the study of doping limits (r2SCAN, against HSE06's band edges) run on DyIn3O6 (space group I2_12_12_1) finished: p-type doping limit above the valence-band top = 1.00 eV, n-type doping limit below the conduction-band bottom = -1.10 eV
DFT-r2SCAN run on Fe3Pd8 (space group C2/m) finished: largest atomic moment = 3.53 μB, magnetisation = 0.90 T, size of the spin polarisation at Fermi level = 50 %, lead of parallel spins over the best other order = 39 meV per magnetic atom
r2SCAN+rVV10 run on sodium orthothiostannate (space group P-42_1c) finished: bulk modulus = 29 GPa
DFT-r2SCAN run on CaMnAlO4 (space group Pnma) finished: volume = 12.3 Å³/atom